Computed values

hydroxylated wurtzite ZnO(0001) surface with 5.6 OH per nm² in bridge sites, surface Zn atom (bonded to 5 O; 1.2 Å below the adsorbate-free surface's top heavy atom; one of 2 alike) beside intact adsorbed iPrOH, surface coverage 0.92 nm⁻² by r2SCAN+rVV10 (remark: the slab has an unscreened polarization field; at best metastable, as a reacted form is lower; a bond of the surface opens) -> shortest Zn–O bond 1.98 Å, longest Zn–O bond length 2.18 Å
InAl3P4 (P-43m, cubic), Zn_{i} center, ordered alloy by r²SCAN -> Bader charge on Zn for defect charge state q = +2 0.67 e, Bader charge on Zn for defect charge state q = +1 0.47 e, Bader charge on Zn for defect charge state q = 0 -0.07 e
hydroxylated α-Al2O3(0001), with 15.3 bridging OH per nm², O atom (in C4FeO4; bonded to C; 2.7 Å above the adsorbate-free surface's top heavy atom; one of 2 alike) of the adsorbed product of the step Fe(CO)5 → Fe(CO)4* + CO, coverage 0.73 per nm² by r2SCAN on r2SCAN+rVV10 geometries (remark: the product may have lower forms) -> ground-state partial charge on O from Bader analysis -1.15 e, max–min spread in initial-state O 1s chemical shifts among like atoms 0.06 eV
monoclinic ZrO2, Nb_{Zr} center, net magnetization 0 μB (q = +1), 1 μB (q = 0) by DD-r2SCAN (remark: from an extrapolated curve; such barriers missed their lab check, and real ones can be far lower) -> classical electron-capture energy barrier from the crossing of the configuration-coordinate curves, initial charge +1 0.26 eV
zinc-blende ZnSe (F-43m, cubic), H_{i}-H_{i} complex, charge 0, D2d symmetry, local vibrational mode: the 3rd highest of 3, mainly a rattling of the whole H2 molecule by r²SCAN -> fractional contribution of one of the defect's two hydrogen atoms to the kinetic energy of the mode 0.49, fraction of the mode's kinetic energy on the other of the two defect H atoms 0.49, tilt of the oscillation direction away from ⟨100⟩ for the other H atom of the defect complex 2 deg
clean Si(100)-p(2×2) surface with asymmetric dimers, surface Si atom (bonded to 3 Si, and to Ta of the adsorbate; 0.2 Å below the adsorbate-free surface's top heavy atom) beside reacted Ta(NtBu)(NEt2)3 (split into C12H29N3Ta (on Si) and C4H10N (on Si)), surface coverage 0.42 nm⁻² by HSE06 ΔSCF on r2SCAN+rVV10 geometries (remark: its lab check passed, but had no case like this; other products may be lower) -> E_B(Si 2p3/2) (adsorbate-free surface E_vac = 0, calibrated to one experimental line) 104.50 eV, Si 2p3/2 binding energy shift relative to the substrate peak 0.21 eV
gaseous CrO2(CH3CH(CH3)O)Cl by ωB97X-D3(BJ) -> dipole moment 3.92 D
interstitial H near the interface of SiO2 on relaxed Si0.25Ge0.75(001), 8.7 Å into the Si0.25Ge0.75 from interface 1, bonded to 1 Ge + 1 Si at charge +1, bonded to 1 Si at charge -1, Fermi level at the VBM of Si0.25Ge0.75, against H2 molecules by HSE (remark: one site in one model; its depth differs with its charge; not checked against measurements) -> formation energy, charge state +1 1.14 eV, formation energy, charge state -1 1.98 eV
BN (F-43m, cubic), Si_{N} center, net charge -1 e by PBEsol (partly with r2SCAN force constants) + T-matrix (remark: not checked against measurements; the defect's scattering is probably a little low; a charged defect's resonance can depend on the cell's size) -> lowest resonance frequency in phonon scattering from the phase shifts, including broad resonances 12 THz
reaction Al(Me-amd)Cl2* → AlCl2* + Me-amd* on Al/Cu-terminated η2-CuAl(001) (axes b < c < a), Me-amd: N,N'-dimethylacetamidinate by rev-vdW-DF2 -> Al-N bond length in the transition state (breaking bond) 2.61 Å, transition-state imaginary-mode wavenumber with immobile slab atoms, sign dropped 78 1/cm, q_ads(TS), net Bader charge -0.79 e, ZPE difference between transition state and initial state -0.03 eV
bare tetragonal SrTiO3(001), SrO-ended, ordered monolayer of the amine C12H27N (R-NH2 → RNH2*, R = dodecyl), grafting density 3.3 molecules/nm², 1 per simulation cell by optB88-vdW on rev-vdW-DF2 geometries (remark: this kind of calculation missed its lab check; such changes were mostly too negative) -> work function change upon coating (vacuum level shift, no band bending) 0.19 eV
bare Re(0001), ordered monolayer of the amine C18H39N (R-NH2 → RNH2*, R = octadecyl), 5.08 molecules per nm², 1 per cell by rev-vdW-DF2 (remark: this kind of calculation missed its lab check; such changes were mostly too negative) -> Φ_coated − Φ_uncoated -3.08 eV